| formula | symmetry | system | functional | calculated energy gap [eV] |
|---|---|---|---|---|
| Rb2AsCl5 | I4mm | using the Rb2AsBr5 cell parameters | DFT-HSE06 | 4.28 |
| Ta8AlGaGe2 | P422 | +2.4% biaxial strain parallel to (001) | HISS+SOC | 0.00 |